{"formula": "Li2O", "sg": "P42/mnm, no. 136", "case": "S at the O position, 1/8 substitution", "xc": "r2SCAN", "substitution energy [eV]": 2.42}
{"formula": "La3RhAl3Sn2", "sg": "P-62m, no. 189", "xc": "PBEsol", "lowest optical phonon at the zone centre (negative if imaginary) [cm⁻¹]": 81.66}
{"formula": "USiS", "sg": "P4/nmm, no. 129", "case": "neutral vacant Si site, 24-atom host supercell", "xc": "HSE06", "density of states within about 0.4 eV of the Fermi level [states/eV per atom]": 0.341, "spin polarisation near the Fermi level [%]": 20.78, "net spin moment of the cell [μB]": 16.95, "largest spin moment on one atom [μB]": 1.867}
{"formula": "La2Sc", "sg": "R32, no. 155", "xc": "HSE12s+SOC", "calculated band gap [eV]": 0.00}
{"formula": "antiperovskite Ca3SnO", "sg": "Pm-3m", "case": "Sb substituting for Ca, 1 in 21", "xc": "r2SCAN", "mean distance from the doped site to its 2 nearest neighbours [Å]": 2.890, "change in volume per atom [%]": 2.164}
{"formula": "In2GaAlS6 (110) surface", "sg": "C2/c, no. 15", "case": "8.3 Å thick film", "xc": "r2SCAN", "surface energy [J/m²]": 0.48}
{"formula": "HfTaAl4", "sg": "F-43m", "xc": "PBEsol", "density of states within about 0.4 eV of the Fermi level [states/eV per atom]": 0.461}
{"formula": "Co3CuNi", "sg": "Cm", "xc": "PBEsol", "density of states within about 0.4 eV of the Fermi level [states/eV per atom]": 1.091, "spin polarisation near the Fermi level [%]": -66.54, "shear modulus (Hill average) [GPa]": 102.6, "Young's modulus (Hill average) [GPa]": 266.6, "highest zone-centre vibration of the computed cell [cm⁻¹]": 279.4, "largest spin moment on one atom [μB]": 1.669}
{"formula": "Pt7Sn", "sg": "Fm-3m, no. 225", "case": "neutral Pt-on-Sn antisite defect, 32-atom host supercell", "xc": "BEEF-vdW", "density of states within about 0.4 eV of the Fermi level [states/eV per atom]": 1.173}
{"formula": "TaW2MoAs6", "sg": "Cm, no. 8", "xc": "HSE06", "density of states within about 0.4 eV of the Fermi level [states/eV per atom]": 0.318}
{"formula": "ordered ZnSe0.75Te0.25", "sg": "Amm2, no. 38", "case": "neutral vacant Zn site (next to 2 Se and 2 Te), supercell size: 32 atoms, reference: pure elements", "xc": "PET-OMat-S (machine-learned potential)", "formation energy [eV]": 2.32}
{"formula": "Au7Ag6 (10-11) surface", "sg": "R-3m, no. 166", "case": "4.6 Å thick film", "xc": "PBEsol", "remark": "doubtful", "work function [eV]": 4.97}